Calculated properties

| Crystal | Symmetry | Case | Functional | Theoretical band gap [eV] |
|---|---|---|---|---|
| 3R-copper indium oxide | - | - | HSEsol | 1.73 |
| SrGaSnH (strontium gallium tin hydride) | No. 156 | biaxially strained by +1.6% in the (0001) plane | PBEsol | 0.39 |